Calculated properties

Compound	System	Theory	Remark	Result
tetragonal CuMnAs(001)/triclinic Nb2Se9(001)	-	r²SCAN+rVV10	-	shortest distance across 2.39 Å; interface dipole -0.32 eV
interface between TaC and GaN(000-1)	-	r²SCAN with HSE06 band edges	this method failed its lab check	electron barrier 0.84 eV; hole barrier 2.32 eV
monoclinic Ta2O5(100)/orthorhombic YFeO3(110)	-	r²SCAN+rVV10	-	work of separation 1.72 J/m²; shortest distance across 2.04 Å; interface dipole 1.56 eV
rhombohedral Ga2O3(01-12)/bcc Nb(100)	-	r²SCAN+rVV10	this method missed its lab check	static permittivity of the film's bulk crystal along the normal 13.9; electronic permittivity of the film's bulk crystal along the normal 4.04
orthorhombic RuP2(010)/palmierite-type Ba3P2O8(01-15) junction	-	r²SCAN+rVV10 with HSE06 band edges	-	valence offset (film less substrate) 3.58 eV; conduction offset (film less substrate) -2.43 eV
amorphous Al0.7Sm0.3O1.5 on SiGe	-	r²SCAN with hybrid band edges	a learned potential made the glass; this method failed its lab check; 4f levels left out	electron barrier 2.265 eV; hole barrier 3.437 eV
orthorhombic Si2CN4(100)/trigonal SrMg2Bi2(0001)	-	r²SCAN+rVV10	-	work of separation 1.05 J/m²; shortest distance across 1.98 Å; interface dipole 1.28 eV
crystalline Al3Mg electrode on amorphous Al2O3, with 2 O/nm² at the interface	-	r²SCAN	a learned potential made the glass; this method failed its lab check	effective work function 3.190 eV
2L-TaNi2TeSe	-	r²SCAN+rVV10	-	normal stiffness 53.8 GPa/nm; shear stiffness 14.4 GPa/nm; gap between the layers' outermost nuclei 3.283 Å
Pt-for-Pd substitution at the interface of an Pd(001) film on GaAs(001)	incorporated dose: 1.56x10^14 at/cm2	r²SCAN	an idealized interface; this method failed its lab check on Si and Ge	electron barrier 0.56 eV; hole barrier 0.40 eV
monolayer arsenene on NbS2	-	r²SCAN+rVV10 with HSE06 band edges	this method failed a lab check: a barrier's change between two contacts, against spectra	electron barrier 1.882 eV; hole barrier 0.223 eV
cubic LaPd3(111)/rhombohedral RbLuO2(0001)	-	r²SCAN+rVV10	-	shortest distance across 3.43 Å; interface dipole 2.30 eV